Calculated properties

When a trivalent silicon defect bonded to three oxygen atoms near the interface of SiO2 on the polar faces of 4H-SiC (4.6 Å into the amorphous SiO2 from interface 1, the Si face, (0001), of 4H-SiC against SiO2, total charge 0, reaction: Si• + H2 → Si-H + H) is calculated with r²SCAN+rVV10 (remark: one path at one site in one model; the same calculation in HSE06 missed its lab check), the initial-state energy relative to the isolated neutral dangling bond and gas-phase H2 is -0.10 eV, the relative energy of the transition state (zero: separated neutral dangling bond and H2 gas molecule) is 0.35 eV, the relative energy of the final state (zero: separated neutral dangling bond and H2 gas molecule) is 0.25 eV and the ΔE_rxn (separated reactants → separated products) is 0.39 eV.